{"compound": "IrBiAs", "space_group": "P21/c", "method": "r2SCAN meta-GGA", "static dielectric constant ε_0": 40.0}
{"compound": "CsZnIn2Sb3", "space_group": "P42/mmc, tetragonal", "method": "HSE06 hybrid DFT", "computed E_g [eV]": 0.38}
{"compound": "Pd2GaSi", "space_group": "Fm-3m, cubic", "method": "r2SCAN meta-GGA", "E_f [eV atom⁻¹]": -0.38}
{"compound": "InSn8", "space_group": "Ima2, orthorhombic", "system": "spin-paired calculation", "method": "r2SCAN+rVV10", "ρ_calc [g/cm³]": 5.19, "cohesive energy per atom [eV atom⁻¹]": 3.30}
{"compound": "Ti2W", "space_group": "P-3m1, trigonal", "method": "r2SCAN meta-GGA", "cell volume per atom [Å³/atom]": 16.3}
{"compound": "Ba3Au", "space_group": "Immm, orthorhombic", "method": "DFT (PBEsol)", "ρ_calc [g/cm³]": 5.01, "electronic DOS g(E_F) [per eV per atom]": 0.97}
{"compound": "Rb2GeIBr3", "space_group": "Cm, monoclinic", "method": "r2SCAN meta-GGA", "net magnetization [Bohr magnetons per atom]": 0.00}
{"compound": "ordered Ga0.375Al0.625", "space_group": "Cmmm, orthorhombic", "method": "r2SCAN meta-GGA", "spectral width of the hyperbolic region [eV]": 0.00, "C*_ab": 0.00, "CIELAB lightness": 97, "a* (CIE 1976 L*a*b*)": 0.00, "b* (yellowness/blueness)": 0.00, "minimum plasma frequency over polarization directions [eV]": 11.82}